Simulation summary

Task: estimate the BEEF-vdW on rescaled rev-vdW-DF2 geometries result for F at a subsurface interstitial site of Ru(0001) (weakest-bound F at 10.5 atoms/nm² (6/cell), most stable site at 2.15–4.3 Å depth, others still adsorbed) (remark: the same calculation in rev-vdW-DF2 missed its lab check on pure metals).
Answer: energy referenced to fluorine adsorbed on the surface 5.66 eV